Calculated properties

Calculations on GeSc₂Se₂Te₂ (Imm2) with GGA-PBE (remark: doubtful) yield a longest distance from Ge to its first shell of neighbours of 3.207 Å.
With GGA-PBEsol, we obtain for B2 NiGa (-3% biaxial strain in the (110) plane, other dimensions held) a density of states within about 0.2 eV of the Fermi level of 0.396 states/eV per atom, a mean Fermi velocity of 7.641 10⁵ m/s, an energy relative to the unstrained cell of 31.07 meV/atom and a mean in-plane stress, positive in tension of -14.70 GPa.
With LDA, we obtain for As (Pm-3m) a density of states within about 0.2 eV of the Fermi level of 0.414 states/eV per atom, a mean Fermi velocity of 16.06 10⁵ m/s, a shear modulus (Hill average) of 42.95 GPa, a Young's modulus (Hill average) of 111.9 GPa, an elastic constant C11 of 206.8 GPa and an elastic constant C12 of 38.20 GPa. Experiment gives As (R-3m) a Young's modulus of 75.8 GPa.
With GW (G0W0@PBE), we obtain for YGaAl₂N₄ (P3m1) a computed smallest direct gap of 3.105 eV.
Calculations on CoNiSi4 (R-3m) (+2% biaxial strain in the (10-10) plane, other dimensions held) with GGA-PBEsol yield a mean distance to the nearest neighbour of 2.306 Å, a shortest distance from Co to its first shell of neighbours of 2.281 Å and a longest distance from Co to its first shell of neighbours of 2.355 Å.
With r²SCAN+rVV10, we obtain for a two-dimensional crystal of LiAlCl₄ (remark: doubtful: it includes the strain energy of another functional's geometry) a formation energy of -1.87 eV/atom.
Calculations on L21 Ni₂CuSn with MACE-MPA-0 (machine-learned potential) yield a bulk modulus of 153 GPa.
With LAK, we obtain for HfMn₂ (P6₃/mmc) (+1% biaxial strain in the (11-20) plane) a density of states within about 0.4 eV of the Fermi level of 1.091 states/eV per atom.